Formula, Space group, System, Theory, Remark, Result
hexagonal B4 W1 Zr1, P-6m2, -, PET-OMat-S (machine-learned potential), -, formation energy per atom -0.5 eV/atom
orthorhombic ordered Mo0.75W0.25S2, Imm2, +2% biaxial strain parallel to (010), GFN1-xTB (tight binding), doubtful: it relaxed to a cell whose proportions differ from the given one's by over 8%, calculated direct band gap 1.036 eV